First-principles data

## cesium zinc bromide (CsZnBr3) (space group C2/m, no. 12)
r²SCAN+rVV10 results
mean Bader atomic volume of cesium: 38.8 Å3
mean Bader atomic volume of zinc: 13.7 Å3
mean Bader atomic volume of bromine: 39.6 Å3

## Rh6B3As (space group P21/m, no. 11)
DFT-HSE06 results
computed VBM–CBM gap: 0.00 eV

## Ba2Sr6Ca3 intermetallic (space group Immm, no. 71)
DFT-r2SCAN results
average volume per atom: 56.7 Å³/atom

## lithium thallium technetium oxide (LiTlTc2O8) (space group C2/m, no. 12)
DFT-r2SCAN results
electric field gradient (EFG) V_zz at technetium nuclei: 1.37 ×10²¹ V/m²
quadrupole asymmetry parameter for technetium: 0.40
magnitude of e²qQ/h at the Tc site: 4.26 MHz
maximum technetium nuclear quadrupole resonance (NQR) frequency: 0.701 MHz

## magnesium copper phosphide (MgCu2P4) (space group Fddd, no. 70)
r²SCAN shifted to the HSE06 gap results
computed optical absorption onset relative to E_g: 0.39 eV
threshold energy for direct absorption of 10 per micrometer: 2.12 eV
direct absorption coefficient at 589 nm: 9.6 per μm
theoretical maximum power conversion efficiency of a 0.5 μm thick solar cell from direct absorption: 15.2 %

## calcium copper aluminum silicide (Ca2Cu3AlSi4) (space group P-4m2, no. 115)
DFT-r2SCAN results
E_form: -0.41 eV per atom

## BaLaSi4N7 (space group P63mc, no. 186)
r²SCAN shifted to the HSE06 gap results
threshold energy for direct absorption of 1 per micrometer: 4.62 eV
computed optical absorption onset relative to E_g: 0.90 eV
threshold energy for direct absorption of 10 per micrometer: 5.06 eV
direct absorption coefficient at 589 nm: 0.00 per μm
theoretical maximum power conversion efficiency of a 0.5 μm thick solar cell from direct absorption: 0.0 %

## TiVPt2 intermetallic (space group P4/mmm, no. 123)
DFT-r2SCAN results
resistivity × MFP, worst axis: 17.1 ×10⁻¹⁶ Ω m²

## aluminum niobium oxide (AlNbO4) (space group P2/c, no. 13)
DFT-r2SCAN results
electron DOS mass m_de: 2.8 mₑ
CB effective density of states at 300 K: 1.2e+20 cm⁻³
E_CB2 − E_CB1: 0.00 eV
hole eff. mass: 2.2 mₑ
m*_DOS,h: 5.9 mₑ
hole effective density of states (Nv) at 300 K: 3.6e+20 cm⁻³

## indium tin fluoride (InSnF3) (space group Cmcm, no. 63)
DFT-HSE06 results
computed direct band gap: 2.49 eV
computed energy gap including spin-orbit interaction: 2.30 eV
computed minimum direct band gap with spin-orbit coupling: 2.48 eV

## VMn3Pd12 (space group P4/mmm)
DFT-r2SCAN results
D(E_F): 0.79 per eV per atom

## cobalt manganese sulfide (Co4MnS8) (space group C2/m, no. 12)
DFT-r2SCAN results
local magnetic moment on Mn: 3.46 μ_B

## TiCoPdAl intermetallic (space group F-43m, no. 216)
DFT-r2SCAN results
rigidity modulus: 81.0 GPa
E-modulus: 209 GPa
Poisson's ratio: 0.29
density ρ: 7.18 g/cc
bulk modulus −V(∂P/∂V): 168 GPa
universal anisotropic index: 0.81

## Ti2Ni intermetallic (space group I4/mcm, no. 140)
DFT-r2SCAN results
plasma energy ħω_p: 2.16 eV
RMS Fermi velocity: 1.65 ×10⁵ m/s
resistivity–mean free path product (ρλ): 18.9 ×10⁻¹⁶ Ω m²
min. plasma freq.: 2.00 eV
ω_p,max: 2.45 eV
resistivity × MFP along the best axis: 16.3 ×10⁻¹⁶ Ω m²

## Y4SiTe3 (space group P2/c)
r²SCAN+rVV10 results
average volume per atom: 28.2 Å³/atom

## BaHfTe3 (space group Pnma)
r²SCAN+rVV10 results
mean Bader atomic volume of barium: 27.8 Å3
mean Bader atomic volume of hafnium: 15.2 Å3
mean Bader atomic volume of tellurium: 41.1 Å3

## BaHI2 (space group C2/m, no. 12)
r²SCAN+rVV10 results
average electron effective mass: 0.77 mₑ

## Y3MgAg intermetallic (space group Cmcm, no. 63)
DFT-r2SCAN results
4d-projected local density of states at the Fermi level per eV per yttrium atom: 1.10
4d-projected local density of states at the Fermi level per eV per silver atom: 0.083

## Sr2Ir2ZnGa (space group Ibam)
DFT-r2SCAN results
computed energy gap including spin-orbit interaction: 0.00 eV

## AlVSbO6 (space group P42nm, no. 102)
r²SCAN+U results
rigidity modulus: 137 GPa
E-modulus: 344 GPa
Poisson's ratio: 0.26
density ρ: 5.42 g/cc
bulk modulus −V(∂P/∂V): 235 GPa
universal anisotropic index: 0.91

## Cr2FeRh9 (space group P4/mmm)
DFT-r2SCAN results
D(E_F): 0.85 per eV per atom

## barium magnesium tin selenide (Ba2MgSnSe5) (space group Cmc21, no. 36), Sn-119 Mossbauer data
r²SCAN+rVV10 results
Sn Mössbauer shift δ (w.r.t. CaSnO3 or SnO2): 1.62 mm/s
quadrupole splitting (QS) at the Sn site: -0.51 mm/s
electric field gradient (EFG) V_zz at tin nuclei: 5.50 ×10²¹ V/m²
quadrupole asymmetry parameter for tin: 0.88

## ScHfCu4 intermetallic (space group F-43m, no. 216)
DFT-r2SCAN results
ε_1 at 633 nm: -0.93
optical dielectric constant (imaginary part, 633 nm): 16

## WPdPt6 intermetallic (space group P4/mmm, no. 123)
DFT-r2SCAN results
average volume per atom: 15.2 Å³/atom